Computed values

YCu4Au8 (I4/mmm) was studied in r²SCAN, where its shear modulus equals 31.4 GPa, its E equals 87.4 GPa, its Poisson coefficient equals 0.39, its calculated density equals 14.7 g cm⁻³, its K equals 135 GPa and its A_U equals 0.59.
Within r²SCAN, ordered ScTe0.5Se0.5 (P63/mmc) is found to have a shear modulus of 43.3 GPa, an E of 110 GPa, a Poisson coefficient of 0.27, a calculated density of 5.45 g cm⁻³, a K of 79.0 GPa and an A_U of 0.72.
CaMn3V4O12 (C2/m) was studied in r2SCAN+U, where its shear modulus equals 102 GPa, its E equals 264 GPa, its Poisson coefficient equals 0.29, its calculated density equals 4.91 g cm⁻³, its K equals 210 GPa and its A_U equals 0.06.
Within r²SCAN, Hf2Rh3Pt3 (Pmmm) is found to have a shear modulus of 130 GPa, an E of 332 GPa, a Poisson coefficient of 0.28, a calculated density of 16.8 g cm⁻³, a K of 249 GPa and an A_U of 0.26.